Calculated properties

According to HSE06, NiHfTeO6 [P-31c] has a calculated least direct gap of 4.47 eV and a calculated band gap with spin-orbit coupling of 4.26 eV.
At the r2SCAN level, Rb8Ga5H15 [Fd-3] shows an electrons per atom (filled shells, Rb 4p) of 6.0, a band centre from the valence band top (filled shells, Rb 4p) of -11.01 eV, an electrons per atom (filled shells, Ga 4s) of 1.0, a band centre from the valence band top (filled shells, Ga 4s) of -6.46 eV, an electrons per atom (filled shells, Ga 4p) of 2.3 and a band centre from the valence band top (filled shells, Ga 4p) of -1.97 eV.
According to r2SCAN, CaP5 [P21/m] has an electrons per atom (filled shells, P 3p) of 3.6 and a band centre from the Fermi level (filled shells, P 3p) of -3.94 eV.
At the r2SCAN+rVV10 level, C24H40O2 [P-1] shows a gap slope with pressure of 3.0 meV/GPa, a calculated gap slope with log volume of -0.04 eV, a calculated least direct gap slope with log volume of -0.04 eV and a hydrostatic bulk modulus of 11.7 GPa.
At the r2SCAN level, Y3RuAl3Ge2 [P-62m] shows a volume of 20 Å³/atom.
At the r2SCAN+U level, Sr4FeIrO8 [Cmmm] shows a magnetisation of 0.42 T and a spin polarisation at Fermi level of -100 %.
At the r2SCAN level, BaPo(BO3)2 [R-3] shows a nearest neighbours (B–O) of 1.38 Å, a nearest neighbours (Po–O) of 2.24 Å and a nearest neighbours (Ba–O) of 2.72 Å.
At the r2SCAN level, Ba2AuIn2 [C2/m] shows a width of hyperbolic range of 0.00 eV and a mean interband ε2 from 800 to 2500 nm of 24.
At the GW (G0W0 from r2SCAN) level, Sr2SnS4 [Ama2] shows a calculated least direct gap of 4.20 eV, a quasiparticle weight at valence top of 0.77, a quasiparticle weight at conduction bottom of 0.80, a calculated band gap with spin-orbit coupling of 4.17 eV and a calculated least direct gap with spin-orbit coupling of 4.17 eV.
According to r2SCAN, La2Co2Ge2C [C2/m] has a field gradient Vzz (La) of -5.86 ×10²¹ V/m², a field gradient's asymmetry (La) of 0.98, a quadrupole coupling size (La) of 29.2 MHz, a highest NQR line (La) of 5.61 MHz, a field gradient Vzz (Co) of 3.64 ×10²¹ V/m² and a field gradient's asymmetry (Co) of 0.66.
At the r2SCAN+rVV10 level, Fr2NbAt6 [I4/mmm] shows a hole mass (in the ab plane) of 1.3 m_e.
According to r2SCAN, ScMg14Zr [P4/mmm] has a nearest neighbours (Mg–Mg) of 3.05 Å, a nearest neighbours (Mg–Zr) of 3.08 Å and a nearest neighbours (Sc–Mg) of 3.11 Å.
At the r2SCAN+U level, Co6OF11 [Amm2] shows an elastic constant (C11) of 208 GPa, an elastic constant (C12) of 90.7 GPa, an elastic constant (C13) of 96.9 GPa, an elastic constant (C22) of 205 GPa, an elastic constant (C23) of 28.6 GPa and an elastic constant (C33) of 231 GPa.
At the HSE06 level, Cu5O(PO4)3 [P21/m] shows a sizes of the largest moments within atomic spheres (Cu) of 0.78 μB.
At the r2SCAN level, BaAg(SeO4)2 [P-1] shows a mean electron effective mass of 18.00 m_e.
According to r2SCAN, FeRhPd6 [P4/mmm] has a resistivity times mean free path along worst axis of 10.5 ×10⁻¹⁶ Ω m² and a spin polarisation of current of 35 %.
According to r2SCAN+rVV10, C15H20Cl2SiZr [P-1] has a nearest neighbours (C–H) of 1.08 Å, a nearest neighbours (C–C) of 1.41 Å, a nearest neighbours (Si–C) of 1.86 Å and a nearest neighbours (Zr–Cl) of 2.43 Å.
According to r2SCAN+rVV10, RbV2PS10 [Pc] has a nearest neighbours (P–S) of 1.98 Å, a nearest neighbours (S–S) of 2.00 Å, a nearest neighbours (V–S) of 2.38 Å and a nearest neighbours (Rb–S) of 3.35 Å.
At the HSE06 level, RbAsIF3 [P-1] shows a calculated band gap of 4.4 eV.
At the r2SCAN+rVV10 shifted to the HSE06 gap level, Tl2US4 [Pbam] shows a refractive index at 589 nm (along a) of 3.73, a refractive index at 589 nm (along b) of 3.98 and a refractive index at 589 nm (along c) of 3.26.
According to r2SCAN, Sr2Ag4ZnAl3 [P-4m2] has a shear modulus of 18.2 GPa, a Young's modulus of 49.8 GPa, a Poisson ratio of 0.37, a density of 5.68 g/cm³, a hydrostatic bulk modulus of 61.9 GPa and a universal anisotropy index of 1.9.
According to HSE06, Rb2TcI4Br2 [I4/mmm] has a calculated least direct gap of 1.86 eV.
According to r2SCAN+rVV10, BaPdSb [I41md] has a reflectance (450 nm) of 27 %, a reflectance (550 nm) of 41 %, a reflectance (633 nm) of 44 % and a reflectance (650 nm) of 43 %.
According to HSE06, K3HgNi2F9 [P-3m1] has a calculated band gap of 4.5 eV.
At the r2SCAN level, KIrPtGe2 [I-4m2] shows a states at Fermi level with spin-orbit coupling of 0.23 per eV per atom.
According to r2SCAN+rVV10, PmHICl [R3m] has a nearest neighbours (Pm–H) of 2.30 Å, a nearest neighbours (Pm–Cl) of 2.87 Å and a nearest neighbours (H–I) of 3.14 Å.
According to HSE06, Cs4KHg3F12 [Im-3m] has a calculated band gap of 0.0 eV.
According to HSE06, C8H7BF4O2Si [P-1] has a calculated least direct gap of 4.58 eV and a calculated band gap with spin-orbit coupling of 4.55 eV.
According to r2SCAN, Sc2MgCrC [P4/mmm] has a field gradient Vzz (C) of -2.26 ×10²¹ V/m² and a field gradient's asymmetry (C) of 0.00.
At the r2SCAN+rVV10 level, tetrachlorodiborane(4) (B2Cl4) [Pbca] shows a mean electron effective mass of 1.60 m_e.
According to r2SCAN, SrNi3Zn6 [R3m] has an electrons per atom (filled shells, Ni 3d) of 9.1, a band centre from the Fermi level (filled shells, Ni 3d) of -1.54 eV, an electrons per atom (filled shells, Zn 3d) of 10 and a band centre from the Fermi level (filled shells, Zn 3d) of -7.41 eV.
At the r2SCAN level, YAg2CuF8 [P-1] shows a bulk modulus of 76 GPa.